Computed values

Q: What does r2SCAN+rVV10 give for Fd-3m MgAl2O4(111) on P63/mmc MoS2(0001)?
A: The interface separation energy is 0.91 J/m^2, the d_min (film–substrate) is 2.33 Å and the interfacial dipole shift is -0.90 eV.

Task: estimate the r2SCAN with HSE06 band edges result for the Pt2Ga3/AlGaN2(10-10) metal-semiconductor junction (remark: this method failed its lab check).
Answer: Schottky barrier Φ_n 2.08 eV and Schottky barrier Φ_p 2.10 eV

Q: What does HSE give for ZnSiAs2(100)/ZnSe(100), coincidence cell 2 (remark: not checked against measurements)?
A: The valence band discontinuity ΔE_v (positive if higher in ZnSiAs2) is 0.46 eV and the conduction band discontinuity ΔE_c (positive if higher in ZnSiAs2) is -0.19 eV.

Q: What does a dielectric-dependent hybrid + SOC give for PbHfO3/Ba0.5Pb0.5SnO3 on SrZr0.5Sn0.5O3(001) (remark: this method failed a lab check: barrier for electrons)?
A: The conduction band discontinuity ΔE_c (positive if higher in Ba0.5Pb0.5SnO3) is -1.313 eV.

Task: estimate the r2SCAN+rVV10 result for Co2MnAl(110) deposited on BP(110) (remark: this method failed a lab check: work of separation).
Answer: interface separation energy 3.19 J/m^2

Q: What does r2SCAN+rVV10 with HSE06 band edges give for CaSe(100)/Cu2CdSiSe4(010)?
A: The valence band discontinuity ΔE_v (positive if higher in CaSe) is 0.01 eV and the conduction band discontinuity ΔE_c (positive if higher in CaSe) is 1.28 eV.

Q: What does r2SCAN with HSE06 band edges give for the MoAl5/CdSe(10-10) metal-semiconductor junction (remark: this method failed its lab check)?
A: The Schottky barrier Φ_n is 0.00 eV and the Schottky barrier Φ_p is 1.42 eV.

Q: What does r²SCAN give for a crystalline Ru3Nb/a-HfO2 gate stack, interfacial oxygen 4.5 nm⁻² (remark: a learned potential made the glass; this method failed its lab check)?
A: The Φ_m,eff is 4.592 eV.